La<sub>2</sub>Fe<sub>2</sub>P<sub>2</sub>N (C2/m, no. 12)
functional: PBEsol
enthalpy of formation: -1.17 eV per atom

W<sub>2</sub>Ir<sub>3</sub>Co<sub>3</sub> (P-6m2, no. 187)
functional: PET-OMat-S (machine-learned potential)
enthalpy of formation: -0.23 eV per atom

Hf<sub>4</sub>NbS<sub>10</sub> (C2/m, no. 12)
functional: rVV10
enthalpy of formation: -1.56 eV per atom

TaReSi (P-62m)
functional: PET-OMat-S (machine-learned potential)
enthalpy of formation: -0.48 eV per atom